As₃Ca₄Na₄P (#215) was studied in r2SCAN meta-GGA, where its mean electronic relative permittivity equals 5.627, its long-wavelength refractive index (mean over directions) equals 2.372 and its birefringence (extraordinary less ordinary index) equals 0.000.
Within rSCAN, AgSrZn (#187) is found to have a density of states within about 0.2 eV of the Fermi level of 0.554 states/eV per atom and a mean Fermi velocity of 6.548 10⁵ m/s.
Al₂HfPd (#123) was studied in r2SCAN meta-GGA (remark: without LO-TO splitting), where its top optical phonon equals 330 cm⁻¹.
LiMgInO3 (Imm2) was studied in DFT (PBEsol), where its volume equals 10.3 Å³ per atom.
RuTi₂Zn (#123) (+2% uniaxial deformation along [001]) was studied in DFT (PBEsol), where its volume equals 14.6 Å³ per atom.
Within HSE06 hybrid DFT, La6AlInC2 (Fm-3m) is found to have a volume of 28.8 Å³ per atom.
Within PET-OMat-S (machine-learned potential), Al₂RuY (#63) is found to have an energy of formation of -0.58 eV per atom.
AsBrSr₂ (#166) (ε_biax = +3.6% in the (0001) plane, all other strains zero) was studied in DFT (PBEsol), where its calculated smallest direct gap equals 1.287 eV.
Within r2SCAN+D3(BJ), ordered Mg₀.₂₅Zn₀.₇₅Te (#115) is found to have a mean electronic relative permittivity of 6.999 and a long-wavelength refractive index (mean over directions) of 2.646.
Fe₅Hf (#216) (under 2.5 GPa) was studied in DFT-LDA, where its net moment equals 1.42 μB per atom.
IrRh (#187) was studied in r2SCAN meta-GGA, where its resistivity times mean free path, ρλ (in the basal plane) equals 4.755 10⁻¹⁶ Ω m² and its resistivity times mean free path, ρλ (along c) equals 3.147 10⁻¹⁶ Ω m².
Within r2SCAN meta-GGA, B1 OZn (-0.75% uniaxial deformation along [001]) is found to have a calculated smallest direct gap of 2.914 eV. Experiment gives unstrained OZn (P63mc) a band gap of 3.3 eV (298 K).
Within vdW-DF2, 1T-PtSe2 (P-3m1) (+0.5% uniaxial strain along [11-20]) (remark: without LO-TO splitting) is found to have a top optical phonon of 197 cm⁻¹.
AlNi₇ (#139) ((100) plane strained biaxially by +1.5%) was studied in EAM (force field) (remark: without LO-TO splitting), where its top optical phonon equals 366 cm⁻¹.
MoZr₂ (#164) (keeping the Ta₂Mo lattice) was studied in DFT (PBEsol) (remark: doubtful), where its resistivity at 300 K equals 65.0 μΩ cm.
Within DFT (PBEsol), BaO₆PdSb (#149) (remark: without LO-TO splitting) is found to have a top optical phonon of 620 cm⁻¹.